DFT results

Formula & Case & Theory & Remark & Activation energy for molecular desorption from the Arrhenius equation at 250 °C [eV] & Decadic logarithm of the molecular desorption rate constant in s⁻¹ at 150 °C & Decadic logarithm of the molecular desorption rate constant in s⁻¹ at 250 °C & Decadic logarithm of the molecular desorption rate constant in s⁻¹ at 350 °C & Decadic logarithm of the molecular desorption rate constant in s⁻¹ at 450 °C \\
\hline
amorphous HfO2 with 6.7 OH per nm², carrying the product of Ru(tmm)(CO)3 → Ru(tmm)(CO)2* + CO & H2 adsorbed, 1.19 nm² cell & transition-state theory on ωB97M-V//r²SCAN+rVV10 & not checked against measurements; one patch of a glass that a learned potential made & 0.08 & 12.0 & 12.2 & 12.4 & 12.4 \\